First-principles data

Crystal  Space group  Case  Functional  Result
tetragonal CdSnP2(100)/cubic CuI(100) stack, lattice match 2  -  -  r²SCAN+rVV10  work of separation 1.01 J m-2; interface dipole Δ -0.66 eV
BaIn2As2  P2/m  -  HSE06+SOC  undoped thermopower at room temperature with ∇T along the direction of best electrical conduction -222 uV/K; Seebeck coefficient S of the undoped material at room temperature along the axis of second-highest conductivity -846 uV/K
Al2Sn(BO3)2F2  I4_1/amd  antisite oxygen on the fluorine sublattice (OF)  r²SCAN with HSE06 band edges  ZPL energy for electron capture by the 0 charge state 3.82 eV; Franck–Condon shift for electron capture at charge 0 1.53 eV; mean energy of the phonons coupled to electron capture by a center of charge 0 74 meV; lower limit of the Huang-Rhys parameter for electron capture at q = 0 20.7; classical barrier for electron capture by multiphonon emission at a center of charge 0 0.86 eV; PL peak position for radiative electron capture by the 0 charge state 2.29 eV
Sr2Ir2Si2B  C2/m  Mössbauer signal from 193Ir nuclei  DFT (r2SCAN)  ΔEQ(Ir) 1.00 mm/s; main component Vzz of the EFG tensor at Ir 6.43 ×10²¹ V/m²; ηQ(Ir) 0.19
La2IrTe  R-3m  -  r²SCAN+rVV10  main component Vzz of the EFG tensor at Ir -9.20 ×10²¹ V/m²; ηQ(Ir) 0.00
ZrCo2Pt  P4/mmm  -  DFT (r2SCAN)  main component Vzz of the EFG tensor at Pt -13.6 ×10²¹ V/m²; ηQ(Pt) 0.00
CoZr6Cl15  Im-3m  at T = 300 K  DFT (r2SCAN)  lattice heat conductivity 1.7 W/m·K; κL at 100 nm grain size 1.1 W/m·K; thermal diffusivity due to phonons 1.1 mm²/s
TaV3Ru4  R-3m  -  r²SCAN+SOC  MAE density -0.11 MJ/m³; anisotropy energy E_ani -0.026 meV per magnetic atom
Mg2Si2As3P  C2  -  DFT (r2SCAN)  u_rms(Mg) along a at 298 K 0.120 Å; rms displacement of Mg along the b axis at 298 K 0.106 Å; Mg c-axis RMS displacement at 298 K 0.105 Å; u_rms(Si) along a at 298 K 0.085 Å; rms displacement of Si along the b axis at 298 K 0.087 Å; Si c-axis RMS displacement at 298 K 0.087 Å
TaMoIr2  I4/mmm  -  DFT (r2SCAN)  magnitude of the Mo quadrupole coupling constant 1.69 MHz; highest zero-field quadrupole resonance frequency of the Mo nuclei 0.508 MHz; main component Vzz of the EFG tensor at Ir 3.57 ×10²¹ V/m²; ηQ(Ir) 0.00; magnitude of the Ir quadrupole coupling constant 70.4 MHz; highest zero-field quadrupole resonance frequency of the Ir nuclei 35.2 MHz
HfFeIrAl  F-43m  holes  HSE06+SOC  S at carrier concentration 1e+18 cm⁻³ and T = 600 K 535 uV/K; S at carrier concentration 1e+19 cm⁻³ and T = 600 K 339 uV/K; S at carrier concentration 1e+20 cm⁻³ and T = 600 K 159 uV/K; S at carrier concentration 1e+21 cm⁻³ and T = 600 K 66 uV/K
Sc4CoSb  C2/c  -  DFT (r2SCAN)  main component Vzz of the EFG tensor at Co -2.29 ×10²¹ V/m²; ηQ(Co) 0.03; magnitude of the Co quadrupole coupling constant 23.2 MHz; highest zero-field quadrupole resonance frequency of the Co nuclei 4.98 MHz; main component Vzz of the EFG tensor at Sb 12.3 ×10²¹ V/m²; ηQ(Sb) 0.20